| formula | case | functional | average distance between the defect Mg atom and 4 neighboring C atoms [Å] |
|---|---|---|---|
| 4H-SiC | complex formed by substitutional vanadium on the Si site and substitutional Mg on the Si site, 4H, q = +1, Cs symmetry | RPBE at r2SCAN's lattice | 2.112 |